Calculated properties

We ran rev-vdW-DF2 on the reaction Ru(C6H6)* + O* → Ru* + cyclo[CH(O)CHCHCHCHCH]* on Ru(0001) (remark: this method missed its lab check; the saddle is only one stage's, and another may be higher; the barrier may be too low, as DFT didn't follow the whole path; DFT didn't follow the whole path) and found that its barrier height from the separately adsorbed reactants is 2.30 eV. When *Mo(CH₂CHCH₂)₂ + *O → *Mo(CH₂CHCH₂) + *CH₂CH(CH₂)O on Mo(110) is calculated with r2SCAN+rVV10//rev-vdW-DF2 (remark: the same calculation in rev-vdW-DF2 missed its lab check; only an estimate, as no saddle converged), the barrier height from the separately adsorbed reactants is 2.91 eV.